RbTlPdF3Br (Pm) was studied in DFT-PBEsol, where its B0 equals 20 GPa. Within DFT-PBEsol, RePd8 (I4/mmm) is found to have a B0 of 224 GPa.